Formula, Space group, System, Theory, Remark, Result
NASICON-type AgZr2P3O12, -, "O monovacancy (VO), crystallographic site 36f, atomic coordinates (0.02, 0.2, 0.2)", HSE, further charges may be stable, transition level above valence band (+2/0) 2.49 eV; transition level below conduction band (+2/0) 3.32 eV; transition level above valence band (0/-1) 4.72 eV; transition level below conduction band (0/-1) 1.10 eV
SnMg6O8, No. 225, "O monovacancy (VO), 24e (0.24, 0, 0)", HSE, "further charges may be stable; The perfect crystal gains by a distortion that a defect or a carrier set off in another calculation, so it is probably unstable at 0 K, and these numbers are for the undistorted form", transition level above valence band (+2/+1) 2.24 eV; transition level below conduction band (+2/+1) 3.34 eV; transition level above valence band (+1/0) 2.79 eV; transition level below conduction band (+1/0) 2.78 eV